DFT results

Y-Mg-Pd compound YMg3Pd (space group P21/m, no. 11) | r²SCAN | volume-normalised absorption cross-section of a small spherical particle in water over 400–700 nm: 22 μm²/μm³ | volume-normalised absorption cross-section of a small spherical particle in water over 700–1350 nm: 4.3 μm²/μm³
Ca-Y-Pd-Zn compound CaYPdZn (space group Amm2, no. 38) | r²SCAN | volume-normalised absorption cross-section of a small spherical particle in water over 400–700 nm: 33 μm²/μm³ | volume-normalised absorption cross-section of a small spherical particle in water over 700–1350 nm: 4.5 μm²/μm³
Ca2TaIr4Ge3 (space group P-4m2) | r²SCAN | volume-normalised absorption cross-section of a small spherical particle in water over 400–700 nm: 14 μm²/μm³ | volume-normalised absorption cross-section of a small spherical particle in water over 700–1350 nm: 5.1 μm²/μm³
Pd2Cu5Au (space group I4/mmm) | r²SCAN | volume-normalised absorption cross-section of a small spherical particle in water over 400–700 nm: 21 μm²/μm³ | volume-normalised absorption cross-section of a small spherical particle in water over 700–1350 nm: 4.8 μm²/μm³
yttrium ruthenium germanide (Y2Ru2Ge) (space group C2/c, no. 15) | r²SCAN | volume-normalised absorption cross-section of a small spherical particle in water over 400–700 nm: 12 μm²/μm³ | volume-normalised absorption cross-section of a small spherical particle in water over 700–1350 nm: 4.0 μm²/μm³
Mg2Ni2Ga (space group C2/c) | r²SCAN | volume-normalised absorption cross-section of a small spherical particle in water over 400–700 nm: 17 μm²/μm³ | volume-normalised absorption cross-section of a small spherical particle in water over 700–1350 nm: 4.6 μm²/μm³
palladium platinum silicide (PdPtSi2) (space group P21/m, no. 11) | r²SCAN | volume-normalised absorption cross-section of a small spherical particle in water over 400–700 nm: 13 μm²/μm³ | volume-normalised absorption cross-section of a small spherical particle in water over 700–1350 nm: 8.3 μm²/μm³
Sn-Bi compound SnBi (space group Imm2, no. 44) | r²SCAN+rVV10 | volume-normalised absorption cross-section of a small spherical particle in water over 400–700 nm: 7.7 μm²/μm³ | volume-normalised absorption cross-section of a small spherical particle in water over 700–1350 nm: 1.3 μm²/μm³
Hf4TaRu5 (space group P4/mmm) | r²SCAN | volume-normalised absorption cross-section of a small spherical particle in water over 400–700 nm: 9.8 μm²/μm³ | volume-normalised absorption cross-section of a small spherical particle in water over 700–1350 nm: 5.5 μm²/μm³
Ca2Ni4PdAs3 (space group P-4m2) | r²SCAN | volume-normalised absorption cross-section of a small spherical particle in water over 400–700 nm: 25 μm²/μm³ | volume-normalised absorption cross-section of a small spherical particle in water over 700–1350 nm: 7.3 μm²/μm³
manganese cobalt gallium carbide (MnCo2GaC) (space group P4/mmm, no. 123) | r²SCAN | volume-normalised absorption cross-section of a small spherical particle in water over 400–700 nm: 13 μm²/μm³ | volume-normalised absorption cross-section of a small spherical particle in water over 700–1350 nm: 5.0 μm²/μm³
NbCd3 (space group Pm-3m) | r²SCAN | volume-normalised absorption cross-section of a small spherical particle in water over 400–700 nm: 14 μm²/μm³ | volume-normalised absorption cross-section of a small spherical particle in water over 700–1350 nm: 7.6 μm²/μm³
yttrium rhodium gallium silicide (Y3RhGa3Si2) (space group P-62m, no. 189) | r²SCAN | volume-normalised absorption cross-section of a small spherical particle in water over 400–700 nm: 9.9 μm²/μm³ | volume-normalised absorption cross-section of a small spherical particle in water over 700–1350 nm: 3.1 μm²/μm³
La-Ni-Zn-Sn compound La2Ni4ZnSn3 (space group P-4m2, no. 115) | r²SCAN | volume-normalised absorption cross-section of a small spherical particle in water over 400–700 nm: 22 μm²/μm³ | volume-normalised absorption cross-section of a small spherical particle in water over 700–1350 nm: 7.2 μm²/μm³
Ba-Pd-Zn compound BaPdZn (space group P213, no. 198) | r²SCAN | volume-normalised absorption cross-section of a small spherical particle in water over 400–700 nm: 26 μm²/μm³ | volume-normalised absorption cross-section of a small spherical particle in water over 700–1350 nm: 7.8 μm²/μm³
Mn-Rh compound Mn5Rh3 (space group Cmmm, no. 65) | r²SCAN | volume-normalised absorption cross-section of a small spherical particle in water over 400–700 nm: 10 μm²/μm³ | volume-normalised absorption cross-section of a small spherical particle in water over 700–1350 nm: 3.3 μm²/μm³
Hf-Mo-Ir compound Hf2MoIr (space group Fm-3m, no. 225) | r²SCAN | volume-normalised absorption cross-section of a small spherical particle in water over 400–700 nm: 10 μm²/μm³ | volume-normalised absorption cross-section of a small spherical particle in water over 700–1350 nm: 6.2 μm²/μm³
Hf-Au-Al compound Hf4AuAl3 (space group Pmm2, no. 25) | r²SCAN | volume-normalised absorption cross-section of a small spherical particle in water over 400–700 nm: 16 μm²/μm³ | volume-normalised absorption cross-section of a small spherical particle in water over 700–1350 nm: 6.6 μm²/μm³
YAg6Al6 (space group Immm) | r²SCAN | volume-normalised absorption cross-section of a small spherical particle in water over 400–700 nm: 12 μm²/μm³ | volume-normalised absorption cross-section of a small spherical particle in water over 700–1350 nm: 4.9 μm²/μm³
CaPtAl4 (space group Cmcm) | r²SCAN | volume-normalised absorption cross-section of a small spherical particle in water over 400–700 nm: 15 μm²/μm³ | volume-normalised absorption cross-section of a small spherical particle in water over 700–1350 nm: 4.5 μm²/μm³
lanthanum zirconium iridium germanide (La2ZrIr3Ge4) (space group P-4m2, no. 115) | r²SCAN | volume-normalised absorption cross-section of a small spherical particle in water over 400–700 nm: 16 μm²/μm³ | volume-normalised absorption cross-section of a small spherical particle in water over 700–1350 nm: 7.1 μm²/μm³
Ag15In4Ga (space group P4/mmm) | r²SCAN | volume-normalised absorption cross-section of a small spherical particle in water over 400–700 nm: 22 μm²/μm³ | volume-normalised absorption cross-section of a small spherical particle in water over 700–1350 nm: 1.6 μm²/μm³
Y-Rh-Pd-Zn compound YRhPdZn (space group F-43m, no. 216) | r²SCAN | volume-normalised absorption cross-section of a small spherical particle in water over 400–700 nm: 22 μm²/μm³ | volume-normalised absorption cross-section of a small spherical particle in water over 700–1350 nm: 6.0 μm²/μm³
Mg-Ru-Zn compound Mg3RuZn8 (space group P3m1, no. 156) | r²SCAN | volume-normalised absorption cross-section of a small spherical particle in water over 400–700 nm: 8.6 μm²/μm³ | volume-normalised absorption cross-section of a small spherical particle in water over 700–1350 nm: 3.1 μm²/μm³